First-principles data

tetragonal Hf<sub>4</sub>IrAu in P4/mmm, No. 123, In<sub>Au</sub> center, In doping level: 25% | rMS-RPBEl | average DOS within approximately ±0.4 eV of the Fermi level: 0.586 states/eV per atom
BeZnSe2, (010) film, about 8 Å thick ({110} on the underlying cubic axes), with Te for the outermost Se | HSE | computed band gap E<sub>g</sub>: 2.08 eV